DFT results

## lanthanum aluminium oxide(001) slab [Imma]
r²SCAN results
E_surf: 1.67 J/m2

## MgZnAl4S8(100) slab [F-43m]
r²SCAN results
E_surf: 0.60 J/m2

## PdZnAs(110) slab [F-43m]
r²SCAN results
E_surf: 0.85 J/m2

## Zr2CuGa3 [Cm], (40-1) surface
r²SCAN results
E_surf: 1.74 J/m2